Simulation summary

At the MACE-MPA-0 (machine-learned potential) level, SnLa₂SrO₆ (001) (P2₁/c) (6.0 Å film) shows a γ_surf of 0.78 J m-2.